DFT results

harmonic transition-state theory on RPBE//rev-vdW-DF2 gives the reaction AlH$_{3}$(N(CH$_{3}$)$_{3}$)* → AlH$_{3}$* + N(CH$_{3}$)$_{3}$* on Mo(110) precovered with 8.0 Cl per nm² (slab area 1.12 × 10⁻¹⁴ cm² per cell) (remark: the layer rearranges into a higher form than its reference, and a lower one may exist; it may split as it lands; the barrier may be too high, as the path starts above the reactants' lowest state; only an estimate, as no saddle converged; may be too fast, as any rise to the separated fragments isn't counted) a 200 °C forward rate constant, log10(k/s⁻¹) of -1.0, a 300 °C forward rate constant, log10(k/s⁻¹) of 1.8 and a 400 °C forward rate constant, log10(k/s⁻¹) of 3.7.
harmonic transition-state theory on RPBE//rev-vdW-DF2 gives the reaction Rh(Me-amd)(CO)2* → Rh(Me-amd)(CO)* + CO* on Rh(111) precovered with 6.4 CH3 per nm² (1.57 nm² cell, Me-amd: N,N'-dimethylacetamidinate) (remark: the saddle has no imaginary mode on a rigid slab; may be too fast, as any rise to the separated fragments isn't counted) a 200 °C forward rate constant, log10(k/s⁻¹) of 11.5, a 300 °C forward rate constant, log10(k/s⁻¹) of 11.8 and a 400 °C forward rate constant, log10(k/s⁻¹) of 12.0.